DFT results

| formula | case | theory | remark | result |
|---|---|---|---|---|
| gas-phase reaction Ni(CO)3(N2) → Ni(CO)2(N2) + CO | - | ωB97M(2)//PBE0-D3(BJ) | this method missed its lab check | bond dissociation enthalpy at 298 K 146.7 kJ/mol |
| the gas-phase reaction Mg(dmamp)2 → Mg(dmamp) + dmamp | dmamp: 1-dimethylamino-2-methyl-2-propoxo | CCSD(T)//PBE0-D3(BJ) | not checked against measurements; the program warned about an electronic state | bond dissociation enthalpy at 298 K 509.1 kJ/mol |
| the gas-phase reaction BMe2Et → BMeEt + Me | - | CCSD(T)//PBE0-D3(BJ) | not checked against measurements | bond dissociation enthalpy at 298 K 428.8 kJ/mol |
| the gas-phase reaction BMe2(OSiH3) → BMe2 + OSiH3 | - | ωB97M-V//PBE0-D3(BJ) | not checked against measurements | bond dissociation enthalpy at 298 K 626.5 kJ/mol; Gibbs energy of reaction at 298 K and 1 bar 576 kJ/mol; Gibbs energy of reaction at 500 K and 1 bar 540 kJ/mol; Gibbs energy of reaction at 700 K and 1 bar 504 kJ/mol |
| gas-phase reaction WOF4(AsH3) → WOF4 + AsH3 | - | PBE0-D3(BJ) | this method missed its lab check | bond dissociation enthalpy at 298 K 33.8 kJ/mol; reaction entropy at 298 K and 1 bar 117 J/(mol K) |
| gas-phase reaction Be(OiPr)2 → Be(OiPr) + OiPr | - | ωB97M(2)//PBE0-D3(BJ) | not checked against measurements | bond dissociation enthalpy at 298 K 510.3 kJ/mol |
| gas-phase reaction SeMe(OMe) → SeMe + OMe | - | CCSD(T)//PBE0-D3(BJ) | not checked against measurements | bond dissociation enthalpy at 298 K 223.1 kJ/mol |
| gas-phase reaction SiF3(NEt2) → SiF2(NEt2) + F | - | r²SCAN-D4//PBE0-D3(BJ) | - | bond dissociation enthalpy at 298 K 659.8 kJ/mol |
| gas-phase reaction Ag(C5Me5) → Ag + C5Me5 | - | ωB97M-V//PBE0-D3(BJ) | not checked against measurements | bond dissociation enthalpy at 298 K 109.5 kJ/mol; Gibbs energy of reaction at 298 K and 1 bar 67 kJ/mol; Gibbs energy of reaction at 500 K and 1 bar 38 kJ/mol; Gibbs energy of reaction at 700 K and 1 bar 8 kJ/mol |
| gas-phase reaction Ir(hfac)(chd) → Ir(chd) + hfac | chd: 1,3-cyclohexadiene, hfac: hexafluoroacetylacetonato | r²SCAN-D4//PBE0-D3(BJ) | not checked against measurements | bond dissociation enthalpy at 298 K 529.1 kJ/mol |
| gas-phase reaction ZrBr(OMe)3 → Zr(OMe)3 + Br | - | r²SCAN-D4//PBE0-D3(BJ) | not checked against measurements | bond dissociation enthalpy at 298 K 436.7 kJ/mol |
| gas-phase reaction Si(SH)4 → Si(SH)3 + SH | - | CCSD(T)//PBE0-D3(BJ) | not checked against measurements | bond dissociation enthalpy at 298 K 358.9 kJ/mol |